DFT results

At the HSE06 hybrid DFT level, Sr2CuPdO5 [Cmc21] shows a highest Cu on-site moment magnitude within atom-centered spheres of 0.65 μ_B and a highest O on-site moment magnitude within atom-centered spheres of 0.13 μ_B.

At the HSE06 hybrid DFT level, CuNi2Fe3(PO4)6 [R3] shows a highest Fe on-site moment magnitude within atom-centered spheres of 3.95 μ_B, a highest Ni on-site moment magnitude within atom-centered spheres of 1.75 μ_B, a highest Cu on-site moment magnitude within atom-centered spheres of 1.18 μ_B and a highest O on-site moment magnitude within atom-centered spheres of 0.18 μ_B.

According to HSE06 hybrid DFT, Y3NiSe2 [Immm] has a highest Ni on-site moment magnitude within atom-centered spheres of 0.24 μ_B and a highest Y on-site moment magnitude within atom-centered spheres of 0.22 μ_B.

According to HSE06 hybrid DFT, Ce2GaNbN5 [Cmc21] has a highest Ce on-site moment magnitude within atom-centered spheres of 0.73 μ_B.

According to HSE06 hybrid DFT, K2CoBr2F2 [C2/m] has a highest Co on-site moment magnitude within atom-centered spheres of 2.53 μ_B.

At the HSE06 hybrid DFT level, SrCa2SbO6 [P1] shows a highest O on-site moment magnitude within atom-centered spheres of 0.48 μ_B.

According to HSE06 hybrid DFT, FeSb3(PO4)6 [R3] has a highest Fe on-site moment magnitude within atom-centered spheres of 4.14 μ_B.

According to HSE06 hybrid DFT, CsMnZrF7 [Cmcm] has a highest Mn on-site moment magnitude within atom-centered spheres of 4.32 μ_B.

According to HSE06 hybrid DFT, Ba2Ni(PO4)2 [P21/c] has a highest Ni on-site moment magnitude within atom-centered spheres of 1.74 μ_B.

At the HSE06 hybrid DFT level, K2CaMnCl6 [R-3] shows a highest Mn on-site moment magnitude within atom-centered spheres of 4.50 μ_B.

According to HSE06 hybrid DFT, Mn2VO6 [P42/mnm] has a highest Mn on-site moment magnitude within atom-centered spheres of 2.69 μ_B and a highest V on-site moment magnitude within atom-centered spheres of 0.81 μ_B.

According to HSE06 hybrid DFT, Bi2IrO6 [Pc] has a highest Ir on-site moment magnitude within atom-centered spheres of 1.00 μ_B and a highest O on-site moment magnitude within atom-centered spheres of 0.32 μ_B.

At the HSE06 hybrid DFT level, AgCuGaF6 [C2/c] shows a highest Cu on-site moment magnitude within atom-centered spheres of 0.83 μ_B.

At the HSE06 hybrid DFT level, HgFeNpO6 [P42nm] shows a highest Fe on-site moment magnitude within atom-centered spheres of 3.98 μ_B and a highest O on-site moment magnitude within atom-centered spheres of 0.11 μ_B.

At the HSE06 hybrid DFT level, CuNiF4 [P21/c] shows a highest Ni on-site moment magnitude within atom-centered spheres of 1.75 μ_B and a highest Cu on-site moment magnitude within atom-centered spheres of 0.82 μ_B.

At the HSE06 hybrid DFT level, Sr7CaMn3Ti5O24 [Cm] shows a highest Mn on-site moment magnitude within atom-centered spheres of 2.58 μ_B.